Fr-Tl-Pb compound Fr<sub>2</sub>Tl<sub>3</sub>Pb in C2/c by r²SCAN -> mean atomic volume 45.8 A^3/atom